First-principles data

bare Ge(100) slab with p(2×2) dimer buckling, C atom (bonded to 2 H and 2 C) of intact adsorbed EtCOOH, coverage 0.78 × 10¹⁴ cm⁻² by r²SCAN+rVV10 -> shortest C–H bond 1.09 Å, C-H bond length (max) 1.10 Å, shortest C-C bond distance 1.49 Å, longest C–C bond length 1.52 Å, height along the surface normal, measured from the adsorbate-free slab's topmost heavy atom 3.2 Å
pristine NiSi(010) in the Pnma setting with b as the smallest lattice parameter, C atom (bonded to 2 H, N and C; one of 6 alike) of intact adsorbed Ta(NtBu)(NEt2)3, coverage 0.44 × 10¹⁴ cm⁻² by r²SCAN+rVV10 (remark: the thin slab distorts; the surface is metastable, as it has a lower form) -> shortest C–H bond 1.09 Å, C-H bond length (max) 1.10 Å, bonded C–N distance 1.46 Å, bonded C–C distance 1.52 Å, height along the surface normal, measured from the adsorbate-free slab's topmost heavy atom 4.9 Å